{"compound": "Sc3AlN", "space_group": "Pm-3m, #221", "system": "on the lattice of Sc3InN", "method": "MACE-MPA-0 (machine-learned potential)", "polycrystalline longitudinal sound velocity [km/s]": 7.500, "polycrystalline transverse sound velocity [km/s]": 4.717, "elastic Debye temperature θ_D [K]": 590.6}
{"compound": "Pt2NiAg2Cu7", "space_group": "Pmm2, #25", "method": "LDA", "cell length a [Å]": 3.647, "b [Å]": 3.686, "lattice constant c [Å]": 11.06, "D_calc [g cm⁻³]": 12.39, "average distance from each atom to its closest neighbor [Å]": 2.555, "shortest Pt nearest-neighbour distance [Å]": 2.546}